Simulation summary

[r²SCAN] hexagonal SrLiPO₄ (space group P6₃, no. 173) (remark: without LO-TO splitting): highest Γ-point phonon frequency = 1101 cm^-1
[HSE06, on the structure from r²SCAN+U, of the electrons alone, at long wavelengths] tetragonal Fe₄B₆O₁₃ (space group I4̄2m, no. 121): refraction index = 1.792, optical birefringence = 0.003
[r²SCAN] orthorhombic Ga₂ZnY (110) (space group Cmcm, no. 63): surface formation energy = 1.21 J m⁻²
[r²SCAN] Ca4GaSn3 (space group Pmm2): bandwidth of hyperbolic dispersion = 0.60 eV, C* (CIE L*C*h) = 5, color coordinate L* = 74, colour coordinate a* = -4, b* = -1, lowest principal plasma energy = 0.95 eV
[r²SCAN, quasi-harmonic to first order] FeAl3N4 (space group P63mc): average linear CTE at room temperature (r2SCAN) = 3.0 10⁻⁶/K, mean linear CTE (300–1000 K, r2SCAN) = 4.8 10⁻⁶/K, average Grüneisen parameter at room temperature (r2SCAN) = 0.73, r2SCAN thermal pressure coefficient at room temperature = 1.79 MPa/K
[r²SCAN] monoclinic Ge₂As₃P (001) (space group Cm, no. 8): surface formation energy = 0.08 J m⁻²
[r²SCAN] K2F (space group P-3m1): calculated energy band gap = 0.00 eV
[r²SCAN with the gap of HSE06, with independent particles] cubic AuScSi (space group F4̄3m, no. 216): film extinction coefficient at 365 nm = 3.04, film refractive index at 365 nm = 3.38
[r²SCAN] trigonal WCrCoO₆ (space group P312, no. 149) (remark: the magnetic order is undecided): maximum magnetic moment on an individual atom = 2.31 Bohr magnetons, magnetisation μ0M = 0.41 T, energy gain of the FM state over the most stable alternative spin configuration = 1 meV per magnetic atom
[rev-vdW-DF2] orthorhombic BaS₂ (space group Cmce, no. 64): ρ_calc = 3.78 g/cc, ΔE vs. competing phases = 66 meV per atom; vs experimental value: BaS2 (YbS2 type, C2/c): density 3.84 g/cm³ (single crystal, X-ray density, X-ray diffraction)
[r²SCAN] monoclinic AlYBa₂O₅ (space group P2₁/m, no. 11): net magnetization = 0.00 μB/atom
[r²SCAN] monoclinic V₄Th₃O₁₆ (space group P2₁, no. 4): net magnetization = 0.00 μB/atom
[r²SCAN] orthorhombic HfOBr₂ (space group Immm, no. 71): electronic dielectric permittivity εel (r2SCAN meta-GGA) = 3.90
[r²SCAN+rVV10] Bi17As2 (space group R3): cell volume per atom = 34.2 Å³/atom
[r²SCAN] Sr3Al2Ge2 (space group Immm): smallest principal value of the phonon-limited resistivity tensor at room temperature = 38.37 micro-ohm cm, ratio of the largest to the smallest principal resistivity = 16.78, phonon-limited resistivity at 77 K from the Ziman formula (r2SCAN) = 10.09 micro-ohm cm, temperature coefficient of resistivity (TCR) due to electron-phonon scattering at room temperature, calculated with r2SCAN = 0.363 % per K, Drude momentum relaxation time at room temperature calculated with r²SCAN = 14.1 fs, unscreened plasma frequency ωp from the r²SCAN functional = 2.33 eV
[r²SCAN] trigonal Ga₂Pt₂Lu (011̄2) (space group P3̄m1, no. 164): surface formation energy = 1.20 J m⁻²
[Meep, on r²SCAN] ReOsB4 (space group Amm2): image contrast of the mask's dense lines = 96.5 %, reticle-induced offset in best focus between two pitches = 5.5 nm
[r²SCAN] SrMg2Si2 (space group I4/mmm), (103) surface: surface formation energy = 0.69 J m⁻²
[rev-vdW-DF2] rhombohedral NH₄Cl (space group R3m, no. 160): cell volume per atom = 11.6 Å³/atom
[r²SCAN+rVV10, with independent particles] rhombohedral GaRu₄Ge₃ (space group R3, no. 146), gap: HSE06, wavelength: 193, period: 100, width: 30, height: 150: film refractive index at 193 nm = 2.63, film extinction coefficient at 193 nm = 2.45
[r²SCAN with the gap of HSE06, with independent particles] trigonal Mg₂SrN₂ (space group P3̄m1, no. 164): film extinction coefficient at 193 nm = 1.28, film refractive index at 193 nm = 2.29
[r²SCAN, with independent particles] tetragonal BeBaSi (space group P4/nmm, no. 129): film extinction coefficient at 365 nm = 2.62, film refractive index at 365 nm = 2.71
[r²SCAN] rhombohedral Bi₆CaS₄ (space group R3̄m, no. 166): formation enthalpy = -0.59 eV per atom
[AMSET without the carriers' screening of phonons (r²SCAN's bands fitted to HSE06's, with spin-orbit coupling)] orthorhombic KGeSb (space group Pnma, no. 62): POP share of the total electron scattering rate at room temperature (pure crystal) = 82 %, ratio of the maximum n-type power factor along the best axis to the worst-axis power factor at the same carrier concentration (AMSET, 300 K) = 1000, AMSET-calculated best-axis power factor (PF) at room temperature, maximized over electron concentration = 92.3 μW/(cm K²), electrical conductivity σ calculated with AMSET for 10¹⁹ cm⁻³ electron doping at room temperature = 64 S/cm, μe (n = 10¹⁹ cm⁻³, 300 K, AMSET) = 40 cm²/(V s)
[r²SCAN] cubic Ga₂Pd (space group Fm3̄m, no. 225): ρ_calc = 7.86 g/cc, ΔE vs. competing phases = 18 meV per atom, atomisation energy per atom = 3.69 eV per atom, DOS at the Fermi level = 0.36 per eV per atom
[r²SCAN+rVV10] TlHg3Cd3GeAs3Se12 (space group R3): formation enthalpy = -0.34 eV per atom
[anisotropic Eliashberg theory in r²SCAN] tetragonal Be₃AgCu₅Co (space group P4mm, no. 99), spin-orbit: if heavy: anisotropic Migdal–Eliashberg critical temperature Tc (r²SCAN, SOC-corrected where applicable) = 0.0 K
[r²SCAN] rhombohedral PbLi₃Sb₃Te₇ (space group R3, no. 146): ρ_calc = 5.89 g/cc, ΔE vs. competing phases = 22 meV per atom, atomisation energy per atom = 2.72 eV per atom
[r²SCAN] orthorhombic ZnPbO₂ (102) (space group Pbca, no. 61): surface formation energy = 0.53 J m⁻²
[HSE] rhombohedral CuGe₂SbTe₄ (space group R3m, no. 160): calculated Eg^dir = 0.55 eV
[PBE0] monoclinic Ti₂ScNaO₆ (space group P2₁/m, no. 11): cell volume per atom = 13.3 Å³/atom
[r²SCAN] Lu3ZrHgTl3 (space group R-3m): ρ_calc = 12.24 g/cc, atomisation energy per atom = 3.44 eV per atom, DOS at the Fermi level = 0.354 per eV per atom